DFT results

[r2SCAN on HSE06 geometries] bixbyite In2O3, N-for-O substitution, charge +2, spin 1/2, about C1 symmetry, nucleus: In with 5 O at 2.09 to 2.21 Å and 1 N at 2.32 Å, 2.32 Å from the atom with the most spin (remark: the isotropic part lacks core polarization): Fermi contact hyperfine parameter a of ¹¹⁵In = -217 MHz, axial component of the ¹¹⁵In hyperfine tensor, (A∥ − a_iso)/2 = 11.8 MHz